{"formula": "the 180° domain wall on (21-30) in wurtzite LiI", "case": "an IDB* with a kink every 2½ cells, whose step moves those kinks, at -3% biaxial strain across the polar axis", "xc": "GGA-PBEsol", "remark": "not checked against measurements", "γDW [mJ/m²]": 35.3, "Peierls energy barrier for one-step translation of the whole domain wall [mJ/m²]": 27.1, "ΔP across the domain wall [μC cm⁻²]": 49.8}
{"formula": "(010) 180° domain wall in orthorhombic Pca21 Zr0.806Ti0.194O2", "case": "no phase flip of the tetragonal pattern, polar layers coincident across the wall, a single random decoration of 216 lattice sites", "xc": "PBEsol on r2SCAN+rVV10 geometries", "remark": "not checked against measurements; the walls aren't all flat", "γDW [mJ/m²]": 99}
{"formula": "(100) 180° domain wall in orthorhombic Pca21 Hf0.5Zr0.5O2", "case": "with the tetragonal pattern kept and the polar layers shifted by half a cell, cations ordered in planes that alternate along a", "xc": "r²SCAN", "remark": "not checked against measurements; the cell's two walls may interact", "γDW [mJ/m²]": 375.5, "domain-wall migration barrier for a one-step shift of the whole wall, with O staying in its cation tetrahedron [mJ/m²]": 8.4}
{"formula": "the 180° domain wall on (010) in polar orthorhombic (Pca21) Hf0.917La0.042Ta0.042O2", "case": "with the tetragonal pattern kept and the polar layers in register, one random arrangement of 216 sites", "xc": "HSE06 on r2SCAN+rVV10 geometries", "remark": "not checked against measurements; a layer may have turned towards the monoclinic phase", "γDW [mJ/m²]": 283}
{"formula": "(010) 180° domain wall in orthorhombic Pca21 HfO2", "case": "locally Pbca wall with reversed tetragonal pattern and polar layers in register, biaxial strain +1% across the polar axis", "xc": "r²SCAN", "remark": "not checked against measurements", "γDW [mJ/m²]": -3.2, "domain-wall migration barrier for a one-step shift of the whole wall, with O staying in its cation tetrahedron [mJ/m²]": 641.3, "polarisation change across the wall, with oxygen remaining in its cation tetrahedron [μC cm⁻²]": 96.6}
{"formula": "(11-20)-oriented 180° domain wall in Al0.750Y0.250N with the wurtzite structure", "case": "a-plane (armchair) inversion domain boundary, one random occupation of 240 lattice sites", "xc": "PBEsol on r2SCAN+rVV10 geometries", "remark": "not checked against measurements", "γDW [mJ/m²]": 218}
{"formula": "(10-10)-oriented 180° domain wall in Zn0.833Mg0.167O with the wurtzite structure", "case": "IDB*-type inversion domain wall (zigzag), one random occupation of a 216-site cell", "xc": "PBEsol on r2SCAN+rVV10 geometries", "remark": "not checked against measurements", "γDW [mJ/m²]": 159, "average domain wall migration barrier per unit area for a one-step advance of a flat wall [mJ/m²]": 224}
{"formula": "the 180° domain wall on (21-30) in wurtzite CuI", "case": "an IDB* with a kink every 2½ cells, whose step moves those kinks, at -3% biaxial strain across the polar axis", "xc": "r2SCAN+rVV10", "remark": "not checked against measurements; a lower form on the path isn't counted", "γDW [mJ/m²]": -28.9}
{"formula": "(21-30)-oriented 180° domain wall in BN with the wurtzite structure", "case": "IDB*-type boundary kinked every 2½ cells, advancing by displacement of its kinks", "xc": "LDA on r2SCAN+rVV10 geometries", "remark": "not checked against measurements", "γDW [mJ/m²]": 983.3, "Peierls energy barrier for one-step translation of the whole domain wall [mJ/m²]": 646.8}
{"formula": "(11-20)-oriented 180° domain wall in GaP with the wurtzite structure", "case": "polarity boundary, armchair orientation", "xc": "LDA on r2SCAN+rVV10 geometries", "remark": "not checked against measurements", "γDW [mJ/m²]": 302.8, "Peierls energy barrier for one-step translation of the whole domain wall [mJ/m²]": 297.0}
{"formula": "the 180° domain wall on (110) in tetragonal BaTiO3", "case": "at -1% biaxial strain across the polar axis", "xc": "r²SCAN", "remark": "not checked against measurements", "γDW [mJ/m²]": 22.2, "Peierls energy barrier for one-step translation of the whole domain wall [mJ/m²]": 68.5, "ΔP across the domain wall [μC cm⁻²]": 91.2}
{"formula": "(10-10)-oriented 180° domain wall in SiC with the wurtzite structure", "case": "zigzag inversion domain boundary IDB*", "xc": "r2SCAN+rVV10", "remark": "not checked against measurements", "γDW [mJ/m²]": 481.1, "Peierls energy barrier for one-step translation of the whole domain wall [mJ/m²]": 998.7, "critical electric field for barrier-free rigid-wall translation at 0 K [MV/cm]": 40, "ΔP across the domain wall [μC cm⁻²]": 382.8}
{"formula": "the 180° domain wall on (010) in polar orthorhombic (Pca21) ZrO2", "case": "with the tetragonal pattern reversed and the polar layers in register, which is locally Pbca, strained across the polar axis by +3% along a and 0% along b", "xc": "r²SCAN", "remark": "not checked against measurements", "γDW [mJ/m²]": 41.8, "domain-wall migration barrier for a one-step shift of the whole wall, with O staying in its cation tetrahedron [mJ/m²]": 595.8, "polarisation change across the wall, with oxygen remaining in its cation tetrahedron [μC cm⁻²]": 86.1}
{"formula": "(21-30)-oriented 180° domain wall in AlN with the wurtzite structure", "case": "stepped IDB* (a kink each 2½ cells), propagating through movement of those kinks, under +4% c-plane biaxial strain", "xc": "r2SCAN+rVV10", "remark": "not checked against measurements", "γDW [mJ/m²]": 235.7, "Peierls energy barrier for one-step translation of the whole domain wall [mJ/m²]": 128.7, "critical electric field for barrier-free rigid-wall translation at 0 K [MV/cm]": 20, "ΔP across the domain wall [μC cm⁻²]": 232.2}
{"formula": "the 180° domain wall on (10-10) in wurtzite ZnSe", "case": "the zigzag inversion boundary IDB*, at -3% biaxial strain across the polar axis", "xc": "r2SCAN+rVV10", "remark": "not checked against measurements", "γDW [mJ/m²]": 187.6, "Peierls energy barrier for one-step translation of the whole domain wall [mJ/m²]": 291.5, "ΔP across the domain wall [μC cm⁻²]": 126.1}
{"formula": "(10-10)-oriented 180° domain wall in ZnO with the wurtzite structure", "case": "(10-10) inversion domain boundary, IDB* structure, εxx = εyy = -3% with z ∥ c", "xc": "r2SCAN+rVV10", "remark": "not checked against measurements", "γDW [mJ/m²]": 224.9, "Peierls energy barrier for one-step translation of the whole domain wall [mJ/m²]": 360.9, "critical electric field for barrier-free rigid-wall translation at 0 K [MV/cm]": 25, "ΔP across the domain wall [μC cm⁻²]": 198.0}
{"formula": "(11-20)-oriented 180° domain wall in Al0.833Y0.167N with the wurtzite structure", "case": "a-plane (armchair) inversion domain boundary, one random occupation of 240 lattice sites", "xc": "HSE06 on r2SCAN+rVV10 geometries", "remark": "not checked against measurements", "γDW [mJ/m²]": 233, "average domain wall migration barrier per unit area for a one-step advance of a flat wall [mJ/m²]": 241}
{"formula": "(10-10)-oriented 180° domain wall in Al0.870Sc0.130N with the wurtzite structure", "case": "IDB*-type inversion domain wall (zigzag), one random occupation of a 216-site cell", "xc": "HSE06 on r2SCAN+rVV10 geometries", "remark": "not checked against measurements", "γDW [mJ/m²]": 199, "average domain wall migration barrier per unit area for a one-step advance of a flat wall [mJ/m²]": 498}
{"formula": "the 180° domain wall on (10-10) in wurtzite Al0.667Ca0.167Si0.167N", "case": "the zigzag inversion boundary IDB*, one random arrangement of 216 sites", "xc": "PBEsol on r2SCAN+rVV10 geometries", "remark": "not checked against measurements; a lower form on the path isn't counted", "γDW [mJ/m²]": 150, "average domain wall migration barrier per unit area for a one-step advance of a flat wall [mJ/m²]": 465}
{"formula": "(10-10)-oriented 180° domain wall in GaN with the wurtzite structure", "case": "(10-10) inversion domain boundary, IDB* structure, εxx = εyy = -2% with z ∥ c", "xc": "r2SCAN+rVV10", "remark": "not checked against measurements", "γDW [mJ/m²]": 383.7, "Peierls energy barrier for one-step translation of the whole domain wall [mJ/m²]": 660.1, "critical electric field for barrier-free rigid-wall translation at 0 K [MV/cm]": 32, "ΔP across the domain wall [μC cm⁻²]": 285.3}
{"formula": "(11-20)-oriented 180° domain wall in Al0.833Yb0.167N with the wurtzite structure", "case": "a-plane (armchair) inversion domain boundary, one random occupation of 240 lattice sites", "xc": "PBEsol on r2SCAN+rVV10 geometries", "remark": "not checked against measurements", "γDW [mJ/m²]": 250, "average domain wall migration barrier per unit area for a one-step advance of a flat wall [mJ/m²]": 227}
{"formula": "(21-30)-oriented 180° domain wall in MgS with the wurtzite structure", "case": "IDB*-type boundary kinked every 2½ cells, advancing by displacement of its kinks", "xc": "GGA-PBEsol", "remark": "not checked against measurements", "γDW [mJ/m²]": 92.2, "Peierls energy barrier for one-step translation of the whole domain wall [mJ/m²]": 61.9, "ΔP across the domain wall [μC cm⁻²]": 108.2}
{"formula": "(11-20)-oriented 180° domain wall in CuBr with the wurtzite structure", "case": "(11-20) armchair IDB, εxx = εyy = +3% with z ∥ c", "xc": "LDA on r2SCAN+rVV10 geometries", "remark": "not checked against measurements", "γDW [mJ/m²]": 25, "Peierls energy barrier for one-step translation of the whole domain wall [mJ/m²]": 63.1}
{"formula": "the 180° domain wall on (10-10) in wurtzite Zn0.917Mg0.083O", "case": "the zigzag inversion boundary IDB*, one random arrangement of 216 sites", "xc": "PBEsol on r2SCAN+rVV10 geometries", "remark": "not checked against measurements", "γDW [mJ/m²]": 162, "average domain wall migration barrier per unit area for a one-step advance of a flat wall [mJ/m²]": 230}